Calculated properties

With SCAN, we obtain for Ni2 Pd1 [P-3m1] a near-Fermi-level density of states (DOS, window half-width ≈ 0.2 eV) of 1.106 states/eV per atom, a mean carrier speed at the Fermi energy of 3.235 10⁵ m/s, an electron spin polarization in an energy window around E_F of -72.34 % and a max. atomic spin moment m_s of 0.857 Bohr magnetons.
With GGA-PBE, we obtain for As4 Ba1 Co6 [P-6m2] a max. atomic spin moment m_s of 0.030 Bohr magnetons.